Hf3ZrS8 (P2/m, monoclinic), 2D slab, thickness 1 layer
functional: PBE+D3(BJ)
cleavage energy: 0.40 J/m²